First-principles data

compound & space group & case & method & remark & result \\
\hline
Sc$_{5}$N$_{4}$ & R$\bar{3}$m & (0001) slab & r2SCAN & on (0001), nearest to Sc & dissociative adsorption barrier of gas-phase H$_{2}$ (r2SCAN) 0.159 eV; r2SCAN transition-state energy for H$_{2}$ dissociation 0.16 eV \\
Al & Fm-3m & (100) surface & r2SCAN & on (100) & dissociative adsorption barrier of gas-phase H$_{2}$ (r2SCAN) 0.97 eV; r2SCAN transition-state energy for H$_{2}$ dissociation 0.97 eV; r2SCAN dissociative adsorption energy of H$_{2}$ (adjacent fragments) 0.12 eV \\